{"formula": "1T-Gd2CBr2", "xc": "PBE+D3", "volume [Å³/atom]": 24.1}
{"formula": "HfNbB3", "sg": "Cmcm, orthorhombic", "xc": "r2SCAN meta-GGA", "ρ [g/cm³]": 9.62, "energy relative to the most stable decomposition products [meV/atom]": 13, "cohesive energy [eV/atom]": 7.24, "total DOS at the Fermi energy [per eV per atom]": 0.14}
{"formula": "titanium monohydride (TiH)", "sg": "Cccm, orthorhombic", "xc": "r2SCAN meta-GGA", "E_form [eV/atom]": -0.38}
{"formula": "NaIn5Se5S3", "sg": "R3m, rhombohedral", "xc": "r2SCAN+rVV10", "E_form [eV/atom]": -0.80}
{"formula": "TmMgAg", "sg": "P-62m, hexagonal", "xc": "DFT (PBE)", "E_form [eV/atom]": -0.28}
{"formula": "TiV2Si3", "sg": "P63/mmc, hexagonal", "xc": "r2SCAN meta-GGA", "ρ [g/cm³]": 4.58, "cohesive energy [eV/atom]": 4.87, "total DOS at the Fermi energy [per eV per atom]": 0.66}
{"formula": "NaSO3F·H2O", "sg": "Cc, monoclinic", "xc": "r2SCAN+rVV10", "volume [Å³/atom]": 11.7}
{"formula": "rubidium hexafluoroantimonate (RbSbF6)", "sg": "P63mc, hexagonal", "xc": "DFT (PBE)", "ρ [g/cm³]": 2.00, "cohesive energy [eV/atom]": 3.82}